DFT results

HSE predicts that Rh2SrO4 (Pmmn) has a calculated least direct gap of 3.21 eV and a calculated band gap with spin-orbit coupling of 3.19 eV.
HSE predicts that Sn2CdBeP4 (I-4) has a calculated band gap of 1.59 eV.
DD-r2SCANH gives ErNaCl4 (P2/c) (remark: 4f levels left out) a calculated band gap of 8.30 eV.
HSE gives LaGeSe3 (P21/c) a calculated least direct gap of 2.54 eV.
r²SCAN predicts that Cu2Ni15Sc2 (R-3m) has a volume of 11.9 Å³/atom.
r²SCAN predicts that BiAg2Tb5 (I4/mcm) has a mean energy of a set of vacancies of 1.37 eV.
r²SCAN gives the Ru3LaB2 (10-10) surface (P6/mmm) a work function of 2.56 eV.
r²SCAN predicts that TaHfB2 (Amm2) has an elongation of the equilibrium shape of 1.1, a flatness of the equilibrium shape of 1.05, a share of the equilibrium shape on its main form of face of 38 %, a mean surface energy of the equilibrium shape of 3.113 J/m², a formation energy of a 5 nm particle of -0.537 eV per atom and a sphericity of the equilibrium shape of 0.94.